Calculated properties

| formula | space group | functional | result |
|---|---|---|---|
| AgIn5Te8 | No. 216 | r2SCAN+rVV10 | ε2^inter(3 eV) 14; ε2^inter(5 eV) 12 |
| Ca6Ni2Cu | Immm | r²SCAN | ε2^inter(3 eV) 5.4; ε2^inter(5 eV) 2.3 |
| Ni7GaAs2Te2 | I4/mmm | r²SCAN | ε2^inter(0.5 eV) 44; ε2^inter(0.75 eV) 54; ε2^inter(1 eV) 67; ε2^inter(1.25 eV) 45; ε2^inter(1.5 eV) 29; ε2^inter(2 eV) 18 |
| As4La3Y | No. 65 | r2SCAN+rVV10 | ε2^inter(3 eV) 9.0; ε2^inter(5 eV) 8.0 |